Simulation summary

PET-OMat-S (machine-learned potential) gives TaMnCoAl (F-43m) a longitudinal sound speed in the polycrystalline material of 6.052 km/s, a S-wave velocity of the polycrystalline material of 3.506 km/s and a Debye temperature (elastic) of 491.7 K.
PBE predicts that Y2TaNbO8 (C2) has a volume per atom of 12.5 Å³ per atom.
PBEsol gives TaSTe (F-43m) a D_calc of 7.950 g/cm3, an average nearest-neighbor distance of 2.568 Å, an a of 10.44 Å and an average of the 3 shortest interatomic distances from the Ta site of 2.412 Å.
PBE+D3(BJ) gives HfTe2 (P-3m1) (under biaxial strain of -1% in the (0001) plane) a volume per atom of 28.2 Å³ per atom.